Calculated properties

B migration along the Ti-terminated Ir(111)/TiN(111) coincidence interface, 16:13 heterointerface supercell, azimuthal angle 13.9°, misfit strain of 0.8% and 0.8% accommodated in TiN by DFT (PBEsol) (remark: the same calculation in r2SCAN missed its lab check; an idealized interface) → Q along [-101] (formation + migration) 2.41 eV, Q along [1-21] (formation + migration) 2.41 eV, activation energy difference relative to bulk diffusion, along the easiest direction -0.09 eV, activation enthalpy of s·δ·Dgb relative to volume diffusion, lowest-energy direction -1.03 eV
Fe diffusion in the Cu bulk by RPBE (remark: the same calculation in r2SCAN missed its lab check) → total activation energy for diffusion 1.76 eV
diffusion of F along the Ir(111)–α-quartz SiO2(0001) coincidence boundary, SiO2 being O-terminated, 13:4 heterointerface supercell, azimuthal angle 13.9°, misfit strain of -0.4% and -0.4% accommodated in SiO2 by DFT (PBEsol) (remark: the same calculation in r2SCAN missed its lab check; an idealized interface; metastable, as the host can rebuild around the defect; some host atoms leave their sites in the lowest form; the defect probably lies lower away from the interface) → Q along [-101] (formation + migration) 1.35 eV, Q along [1-21] (formation + migration) 1.35 eV, activation energy difference relative to bulk diffusion, along the easiest direction -1.92 eV, activation enthalpy of s·δ·Dgb relative to volume diffusion, lowest-energy direction -6.08 eV
N diffusion along the symmetric tilt grain boundary of hcp Ru with boundary plane (10-12) and tilt axis [1-210] by DFT (PBEsol) (remark: the same calculation in r2SCAN missed its lab check) → Q along [1-210] (formation + migration) 0.78 eV, Q along [10-1-1] (formation + migration) 2.01 eV, activation energy difference relative to bulk diffusion, along the easiest direction -0.29 eV, activation enthalpy of s·δ·Dgb relative to volume diffusion, lowest-energy direction -1.35 eV
interfacial diffusion of Zn at the Cu(111)/α-Al2O3(0001) coincidence interface with Al termination, 13:4 heterointerface supercell, azimuthal angle 13.9°, misfit strain of -4.2% and -4.2% accommodated in Al2O3 by r2SCAN meta-GGA (remark: this method missed its lab check; an idealized interface; metastable, as the host can rebuild around the defect; the cell's two interfaces act on each other across the thin layer) → Q along [-101] (formation + migration) 1.57 eV, Q along [1-21] (formation + migration) 1.57 eV, activation energy difference relative to bulk diffusion, along the easiest direction -0.33 eV, activation enthalpy of s·δ·Dgb relative to volume diffusion, lowest-energy direction -0.89 eV
Mo diffusion along the coincidence-site-lattice interface between Cu(111) and β-Si3N4(0001), 9:1 heterointerface supercell, azimuthal angle 0°, misfit strain of -0.3% and -0.3% accommodated in Si3N4 by r2SCAN meta-GGA (remark: this method missed its lab check; an idealized interface) → Q along [-101] (formation + migration) 1.63 eV, Q along [1-21] (formation + migration) 1.63 eV, activation energy difference relative to bulk diffusion, along the easiest direction -0.34 eV, activation enthalpy of s·δ·Dgb relative to volume diffusion, lowest-energy direction -0.97 eV
H diffusion along the Σ5 (210)[001] symmetric tilt grain boundary in fcc Al by DFT (PBEsol) (remark: the same calculation in r2SCAN missed its lab check) → Q along [001] (formation + migration) 0.26 eV, Q along [1-20] (formation + migration) 0.26 eV, activation energy difference relative to bulk diffusion, along the easiest direction 0.09 eV, activation enthalpy of s·δ·Dgb relative to volume diffusion, lowest-energy direction -0.21 eV
F diffusion in the Rh bulk by RPBE (remark: the same calculation in r2SCAN missed its lab check) → total activation energy for diffusion 2.32 eV
P interface diffusion at the Ru(0001) ∥ TiN(111) CSL interface (N termination), 16:13 heterointerface supercell, azimuthal angle 13.9°, misfit strain of 0.3% and 0.3% accommodated in TiN by DFT (PBEsol) (remark: the same calculation in r2SCAN missed its lab check; an idealized interface) → Q along [2-1-10] (formation + migration) 2.55 eV, Q along [01-10] (formation + migration) 2.55 eV, activation energy difference relative to bulk diffusion, along the easiest direction -1.41 eV, activation enthalpy of s·δ·Dgb relative to volume diffusion, lowest-energy direction -1.91 eV
in-plane H diffusion in the Σ5 (210)/[001] symmetric tilt GB of BCC Mo by r2SCAN meta-GGA (remark: this method missed its lab check) → Q along [001] (formation + migration) 0.29 eV, Q along [1-20] (formation + migration) 0.78 eV, activation energy difference relative to bulk diffusion, along the easiest direction 0.12 eV, activation enthalpy of s·δ·Dgb relative to volume diffusion, lowest-energy direction -0.77 eV
S diffusion along the coincidence interface of Cu(111) with Al-terminated wurtzite AlN(0001), 13:9 heterointerface supercell, azimuthal angle 13.9°, misfit strain of -2.2% and -2.2% accommodated in AlN by r2SCAN meta-GGA (remark: this method missed its lab check; an idealized interface) → Q along [-101] (formation + migration) 1.92 eV, Q along [1-21] (formation + migration) 1.92 eV, activation energy difference relative to bulk diffusion, along the easiest direction 0.45 eV, activation enthalpy of s·δ·Dgb relative to volume diffusion, lowest-energy direction -0.93 eV
diffusion of Zr along the Rh(111)–α-quartz SiO2(0001) coincidence boundary, SiO2 being O-terminated, 13:4 heterointerface supercell, azimuthal angle 13.9°, misfit strain of -1.5% and -1.5% accommodated in SiO2 by DFT (PBEsol) (remark: the same calculation in r2SCAN missed its lab check; an idealized interface; metastable, as the host can rebuild around the defect) → Q along [-101] (formation + migration) 3.27 eV, Q along [1-21] (formation + migration) 3.27 eV, activation energy difference relative to bulk diffusion, along the easiest direction -0.53 eV, activation enthalpy of s·δ·Dgb relative to volume diffusion, lowest-energy direction -4.18 eV
Si self-diffusion along the Σ11 (113)[1-10] symmetric tilt grain boundary in diamond-cubic Si, net charge 0 e by DD-PBE0 (remark: not checked against measurements) → Q along [1-10] (formation + migration) 2.71 eV, Q along [33-2] (formation + migration) 2.77 eV
interfacial diffusion of H at the Ir(111)/α-Al2O3(0001) coincidence interface with Al termination, 3:1 heterointerface supercell, azimuthal angle 30°, misfit strain of -1.1% and -1.1% accommodated in Al2O3 by RPBE (remark: the same calculation in r2SCAN missed its lab check; an idealized interface; the cell's two interfaces act on each other across the thin layer) → Q along [-101] (formation + migration) 0.32 eV, Q along [1-21] (formation + migration) 0.32 eV
B migration along the N-terminated Rh(111)/TiN(111) coincidence interface, 16:13 heterointerface supercell, azimuthal angle 13.9°, misfit strain of -0.4% and -0.4% accommodated in TiN by DFT (PBEsol) (remark: the same calculation in r2SCAN missed its lab check; an idealized interface) → Q along [-101] (formation + migration) 1.48 eV, Q along [1-21] (formation + migration) 1.48 eV, activation energy difference relative to bulk diffusion, along the easiest direction -0.83 eV, activation enthalpy of s·δ·Dgb relative to volume diffusion, lowest-energy direction -1.05 eV
W diffusion in fcc Ir along the Σ3 (112) symmetric tilt grain boundary with tilt axis [1-10] by r2SCAN meta-GGA (remark: this method missed its lab check) → Q along [1-10] (formation + migration) 3.51 eV, Q along [11-1] (formation + migration) 3.65 eV, activation energy difference relative to bulk diffusion, along the easiest direction -1.35 eV, activation enthalpy of s·δ·Dgb relative to volume diffusion, lowest-energy direction -1.40 eV
S diffusion along the coincidence interface of Ir(111) with two sheets of graphene, 13:16 coincidence cell, 13.9° rotation, graphene strained -0.5% and -0.5% by rev-vdW-DF2 (remark: the same calculation in r2SCAN missed its lab check; an idealized interface) → Q along [-101] (formation + migration) 0.83 eV, Q along [1-21] (formation + migration) 0.83 eV, activation energy difference relative to bulk diffusion, along the easiest direction -2.04 eV, activation enthalpy of s·δ·Dgb relative to volume diffusion, lowest-energy direction -5.39 eV
Co diffusion along the coincidence interface of Cu(111) with two sheets of graphene, 12:13 coincidence cell, 16.1° rotation, graphene strained -1.5% and -1.5% by RPBE+D4 (remark: the same calculation in r2SCAN missed its lab check; an idealized interface; its electronic state is unsure; its dispersion energy is unsure) → Q along [-101] (formation + migration) 1.43 eV, Q along [1-21] (formation + migration) 1.43 eV, activation energy difference relative to bulk diffusion, along the easiest direction -1.30 eV, activation enthalpy of s·δ·Dgb relative to volume diffusion, lowest-energy direction -1.26 eV
Mg diffusion along the coincidence interface of Rh(111) with Al-terminated α-Al2O3(0001), matched at 3:1 surface cells, rotated by 30°, Al2O3 strained by -2.2% and -2.2% by RPBE (remark: the same calculation in r2SCAN missed its lab check; an idealized interface; the cell's two interfaces act on each other across the thin layer) → Q along [-101] (formation + migration) 1.61 eV, Q along [1-21] (formation + migration) 1.61 eV, activation energy difference relative to bulk diffusion, along the easiest direction -1.70 eV, activation enthalpy of s·δ·Dgb relative to volume diffusion, lowest-energy direction -2.27 eV
C diffusion along the coincidence interface between Ir (111) and the N-terminated (0001) face of WC-type TaN, 16:13 heterointerface supercell, azimuthal angle 13.9°, misfit strain of 2.7% and 2.7% accommodated in TaN by r2SCAN meta-GGA (remark: this method missed its lab check; an idealized interface) → Q along [-101] (formation + migration) 1.68 eV, Q along [1-21] (formation + migration) 1.68 eV, activation energy difference relative to bulk diffusion, along the easiest direction 0.13 eV, activation enthalpy of s·δ·Dgb relative to volume diffusion, lowest-energy direction -1.89 eV
Zn diffusion along the coincidence interface of Cu(111) with O-terminated α-quartz SiO2(0001), matched at 4:1 surface cells, rotated by 0°, SiO2 strained by 2.8% and 2.8% by RPBE (remark: the same calculation in r2SCAN missed its lab check; an idealized interface; may depend on the cell's width) → Q along [-101] (formation + migration) 0.89 eV, Q along [1-21] (formation + migration) 0.89 eV, activation energy difference relative to bulk diffusion, along the easiest direction -0.75 eV, activation enthalpy of s·δ·Dgb relative to volume diffusion, lowest-energy direction -0.89 eV
N diffusion along the coincidence interface of Rh(111) with N-terminated wurtzite AlN(000-1), 4:3 heterointerface supercell, azimuthal angle 30°, misfit strain of -0.1% and -0.1% accommodated in AlN by RPBE (remark: the same calculation in r2SCAN missed its lab check; an idealized interface) → Q along [-101] (formation + migration) 1.15 eV, Q along [1-21] (formation + migration) 1.15 eV, activation energy difference relative to bulk diffusion, along the easiest direction 0.02 eV, activation enthalpy of s·δ·Dgb relative to volume diffusion, lowest-energy direction -0.59 eV
diffusion of H along the Cu(111)–Ru(0001) coincidence boundary, surface cell ratio 13:12, misorientation 16.1°, Ru strain ε1 = -2.7%, ε2 = -2.7% by r2SCAN meta-GGA (remark: this method missed its lab check; an idealized interface) → Q along [-101] (formation + migration) 0.36 eV, Q along [1-21] (formation + migration) 0.36 eV, activation energy difference relative to bulk diffusion, along the easiest direction 0.00 eV, activation enthalpy of s·δ·Dgb relative to volume diffusion, lowest-energy direction -0.34 eV
F diffusion along the coincidence interface of Ru(0001) with Si-terminated 3C-SiC(111), 4:3 heterointerface supercell, azimuthal angle 30°, misfit strain of 1.4% and 1.4% accommodated in SiC by RPBE (remark: the same calculation in r2SCAN missed its lab check; an idealized interface) → Q along [2-1-10] (formation + migration) 1.78 eV, Q along [01-10] (formation + migration) 1.78 eV